## hexagonal Al3 Ca3 Ge2 Zn1 [P-62m, No. 189]
MACE-MPA-0 (machine-learned potential) results
remark: without LO-TO splitting
maximum zone-center phonon frequency (no LO-TO splitting): 242 cm-1